First-principles data

Calculations on the (110) facet of AuGeP₂ in I-42d (7.8 Å thick) with hybrid DFT (HSE06) (remark: doubtful: it includes the strain energy of another functional's geometry) yield a surface energy per unit area of 0.48 J m-2.
Calculations on Sr₃Mg₂In₉ in C2/m with hybrid DFT (HSE06) yield a D(E) averaged from about 0.4 eV below to about 0.4 eV above E_F of 0.342 states/eV per atom.